DFT results

K2SeS4 (space group P2_12_12, orthorhombic) | rev-vdW-DF2 | crystal density: 2.13 g/cm^3 | energy relative to competing phases: 86 meV atom⁻¹